Sc2FeZn4Ge2 (space group I4/mmm) by r²SCAN -> D(E) averaged from about 0.2 eV below to about 0.2 eV above E_F 0.341 states/eV per atom, spin polarization near the Fermi level -8.42 %, Hill shear modulus 51.30 GPa, Young's modulus E in the Hill approximation 129.9 GPa, stiffness matrix element C11 151.8 GPa, stiffness matrix element C12 54.03 GPa
C6H7NO3 (space group P2_1/m, No. 11), under 1.5 GPa pressure by HSE03 -> calculated band gap E_g 3.8 eV
Mg-Pd-In compound Mg4Pd3In (space group P4/mmm, No. 123) by SCAN+rVV10 -> D(E) averaged from about 0.2 eV below to about 0.2 eV above E_F 0.325 states/eV per atom
C10H8As3O6V (space group C2) by r²SCAN+D3(BJ)-ATM (remark: doubtful) -> hole effective mass (harmonic mean over directions) 4.229 m₀